Simulation summary

crystal	space group	system	functional	remark	result
CuGaO2	R3m	sheet, 1 layer	rev-vdW-DF2	-	DOS within ~0.2 eV of EF 0.368 states/eV per atom
ordered ZrS0.5SeTe0.5	Pm	sheet, N = 2 layers	DFT-LDA	doubtful	DOS within ~0.2 eV of EF 0.145 states/eV per atom
MAX-phase Ta2GaC(11-20) slab	-	7.7 Å thick film	DFT (PBEsol)	-	DOS within ~0.2 eV of EF 0.616 states/eV per atom
CoNi2Al3(10-10) slab	P-3m1	14.0 Å thick film	DFT (PBEsol)	-	DOS within ~0.2 eV of EF 0.617 states/eV per atom
TaW(010) slab	Cmmm	9.3 Å thick film	DFT (PBE)	-	DOS within ~0.2 eV of EF 0.821 states/eV per atom
Ru2CoNi3Al6(010) slab	Cmmm	18.7 Å thick film	DFT (PBEsol)	-	DOS within ~0.2 eV of EF 0.425 states/eV per atom
HfTaNbC3	Imm2	-	DFT (PBEsol)	-	DOS within ~0.2 eV of EF 0.292 states/eV per atom
LaYC2I2	Cm	sheet, 2 layers	PBE+D3(BJ)	-	DOS within ~0.2 eV of EF 0.295 states/eV per atom
δ-AuSn(10-10) slab	P63/mmc	7.6 Å thick film	DFT (PBE)	-	DOS within ~0.2 eV of EF 0.562 states/eV per atom
FeCo2	P-6m2	-	r2SCAN meta-GGA	-	DOS within ~0.2 eV of EF 0.991 states/eV per atom; degree of spin polarisation around EF -74.50 %; largest atomic spin magnetic moment 2.679 μB
Fe2CoNi(010) slab	Cm	5.0 Å thick film	r2SCAN+rVV10	-	DOS within ~0.2 eV of EF 0.802 states/eV per atom; degree of spin polarisation around EF -54.78 %; largest atomic spin magnetic moment 3.160 μB
auricupride (AuCu3)	-	(111) face, 10.7 Å thick film	DFT (PBE)	-	DOS within ~0.2 eV of EF 0.377 states/eV per atom
TiS	P63/mmc	(10-10) surface, 11.1 Å film	DFT (PBEsol)	-	DOS within ~0.2 eV of EF 0.830 states/eV per atom
β-La	-	-	RPBE	-	DOS within ~0.2 eV of EF 1.588 states/eV per atom; average band velocity magnitude at EF 4.978 10⁵ m/s
CoSi2	-	(111) film, about 12 Å thick, with V for the outermost Si	DFT-LDA	-	DOS within ~0.2 eV of EF 0.451 states/eV per atom; largest atomic spin magnetic moment 0.000 μB
NiCuAl2	P4/mmm	-	DFT (PBEsol)	-	DOS within ~0.2 eV of EF 0.225 states/eV per atom; average band velocity magnitude at EF 8.782 10⁵ m/s
WMoSi4	-	(010) film, about 8 Å thick ({001} on the underlying tetragonal axes), with As for the outermost Si	revPBE+SOC	doubtful	DOS within ~0.2 eV of EF 0.752 states/eV per atom
NbWS4	Pm	sheet, N = 4 layers	PBE+D3(BJ)	-	DOS within ~0.2 eV of EF 0.475 states/eV per atom
NbSiC2	P63mc	(10-10) surface, 11.0 Å film	DFT (PBEsol)	-	DOS within ~0.2 eV of EF 0.338 states/eV per atom
PdTe2	P-3m1	(10-10) surface, 10.6 Å film	rev-vdW-DF2	doubtful	DOS within ~0.2 eV of EF 0.328 states/eV per atom
TiGeSi	C2/c	(001) surface, 6.5 Å film	revPBE	-	DOS within ~0.2 eV of EF 0.941 states/eV per atom
Bi-I(0001) slab	-	7.7 Å thick film	DFT (PBEsol)	-	DOS within ~0.2 eV of EF 0.128 states/eV per atom
ordered HfSSe0.5Te0.5	Pm	sheet, N = 2 layers	DFT-LDA	doubtful	DOS within ~0.2 eV of EF 0.124 states/eV per atom
NbPSe	Immm	-	rev-vdW-DF2	-	DOS within ~0.2 eV of EF 0.469 states/eV per atom